Calculated properties

formula  case  method  remark  total EI cross section (70 eV) [Å²]  total EI cross section (100 eV) [Å²]  total EI cross section (200 eV) [Å²]  total EI cross section (500 eV) [Å²]  total EI cross section (1000 eV) [Å²]
gaseous GeCl3(SMe)  name: trichloro(methanethiolato)germane  binary-encounter-Bethe (BEB) theory on Hartree-Fock orbitals with an ωB97M-V threshold  not checked against measurements  17.7  17.0  13.1  7.47  4.47
gaseous Pt(OAc)2  name: bis(acetato)platinum  binary-encounter-Bethe (BEB) theory on Hartree-Fock orbitals with an ωB97M-V threshold  not checked against measurements; Hartree-Fock's electronic state may differ from DFT's  18.4  18.8  15.9  9.87  6.12
gaseous GeMe3(OMe)  name: methoxytrimethylgermane  binary-encounter-Bethe (BEB) theory on Hartree-Fock orbitals with an ωB97M-V threshold  not checked against measurements  16.2  15.8  12.6  7.36  4.46
gaseous ZnBr  name: zinc monobromide  binary-encounter-Bethe (BEB) theory on Hartree-Fock orbitals with an ωB97M-V threshold  not checked against measurements  7.32  6.90  5.42  3.32  2.09
gaseous In(SH)2  name: bis(sulfanyl)indium  binary-encounter-Bethe (BEB) theory on Hartree-Fock orbitals with an ωB97M-V threshold  not checked against measurements  12.1  11.4  8.78  5.12  3.11
gaseous guan  name: the neutral radical of the N,N'-diisopropyl-2-dimethylamidoguanidinato ligand  binary-encounter-Bethe (BEB) theory on Hartree-Fock orbitals with an ωB97M-V threshold  not checked against measurements  27.8  27.5  22.1  13.1  7.96
gaseous IrI(CO)3  name: tricarbonyliodoiridium  binary-encounter-Bethe (BEB) theory on Hartree-Fock orbitals with an ωB97M-V threshold  not checked against measurements; Hartree-Fock's electronic state may differ from DFT's  17.5  17.2  14.0  8.45  5.19
gaseous SbCl2(NHMe)  name: dichloro(methylamido)antimony  binary-encounter-Bethe (BEB) theory on Hartree-Fock orbitals with an ωB97M-V threshold  not checked against measurements  15.3  14.7  11.3  6.50  3.90
gaseous GaMe3(NMe3)  name: trimethyl(trimethylamine)gallium  binary-encounter-Bethe (BEB) theory on Hartree-Fock orbitals with an ωB97M-V threshold  not checked against measurements  22.7  22.1  17.7  10.5  6.46
gaseous InMe2(SH)  name: dimethyl(sulfanyl)indium  binary-encounter-Bethe (BEB) theory on Hartree-Fock orbitals with an ωB97M-V threshold  not checked against measurements  14.1  13.5  10.7  6.29  3.84
gaseous AlHF  name: fluorohydridoaluminium  binary-encounter-Bethe (BEB) theory on Hartree-Fock orbitals with an ωB97M-V threshold  not checked against measurements  4.36  4.20  3.34  1.99  1.22
gaseous MoI3  name: molybdenum triiodide  binary-encounter-Bethe (BEB) theory on Hartree-Fock orbitals with an ωB97M-V threshold  not checked against measurements; its ionization threshold is unsure; Hartree-Fock's electronic state may differ from DFT's  19.6  18.0  13.3  7.40  4.39
gaseous RuH2Cl  name: chlorodihydridoruthenium  binary-encounter-Bethe (BEB) theory on Hartree-Fock orbitals with an ωB97M-V threshold  not checked against measurements; Hartree-Fock's electronic state may differ from DFT's; a species has a lower, rearranged form  9.49  9.21  7.35  4.34  2.64
gaseous GeMe3(SiMe3)  name: trimethyl(trimethylsilyl)germane  binary-encounter-Bethe (BEB) theory on Hartree-Fock orbitals with an ωB97M-V threshold  not checked against measurements  24.5  23.4  18.1  10.3  6.21
gaseous AsH(OH)  name: hydrido(hydroxo)arsenic  binary-encounter-Bethe (BEB) theory on Hartree-Fock orbitals with an ωB97M-V threshold  not checked against measurements  5.94  5.71  4.47  2.61  1.57
gaseous HfMe4  name: tetramethylhafnium  binary-encounter-Bethe (BEB) theory on Hartree-Fock orbitals with an ωB97M-V threshold  not checked against measurements; Hartree-Fock's electronic state may differ from DFT's  17.4  16.7  13.0  7.50  4.52
gaseous AlH2(iPr)  name: dihydrido(isopropyl)aluminium  binary-encounter-Bethe (BEB) theory on Hartree-Fock orbitals with an ωB97M-V threshold  not checked against measurements  12.3  11.7  8.95  5.10  3.06
gaseous SnH(CF3)  name: hydrido(trifluoromethyl)tin  binary-encounter-Bethe (BEB) theory on Hartree-Fock orbitals with an ωB97M-V threshold  not checked against measurements  8.11  8.20  6.97  4.37  2.73
gaseous SiMeF2  name: difluoro(methyl)silicon  binary-encounter-Bethe (BEB) theory on Hartree-Fock orbitals with an ωB97M-V threshold  not checked against measurements  6.98  7.10  6.03  3.75  2.33
gaseous RhF(NH2)  name: amidofluororhodium  binary-encounter-Bethe (BEB) theory on Hartree-Fock orbitals with an ωB97M-V threshold  not checked against measurements; its ionization threshold is unsure; Hartree-Fock's electronic state may differ from DFT's; a ground state's spin is unsure  7.90  8.09  6.99  4.42  2.76
gaseous NH2I  name: iodoamine  binary-encounter-Bethe (BEB) theory on Hartree-Fock orbitals with an ωB97M-V threshold  not checked against measurements  7.71  7.23  5.46  3.08  1.84
gaseous Ti(SH)3  name: tris(sulfanyl)titanium  binary-encounter-Bethe (BEB) theory on Hartree-Fock orbitals with an ωB97M-V threshold  not checked against measurements; its ionization threshold is unsure; Hartree-Fock's electronic state may differ from DFT's  15.4  14.5  11.0  6.24  3.73
gaseous SeMe  name: methylselenium  binary-encounter-Bethe (BEB) theory on Hartree-Fock orbitals with an ωB97M-V threshold  not checked against measurements  7.25  6.79  5.10  2.86  1.71
gaseous ZnEtBr  name: bromo(ethyl)zinc  binary-encounter-Bethe (BEB) theory on Hartree-Fock orbitals with an ωB97M-V threshold  not checked against measurements  12.2  11.8  9.42  5.72  3.56